Simulation summary

With r2SCAN on HSE06 geometries, we obtain for calcium at the gallium position next to scandium at the gallium position (Ca$_\text{Ga}$–Sc$_\text{Ga}$) in Ga1 N1 (charge 0, spin 1/2, about C1 symmetry, nucleus: Ga with 4 N at 1.92 to 1.96 Å, 1.96 Å from the atom with the most spin, the higher in isotropic coupling's size of 2 such) a ⁶⁹Ga nuclear quadrupole coupling eQV_zz/h of 18.4 MHz and a Voronoi spin population of the atom of -0.008 electrons.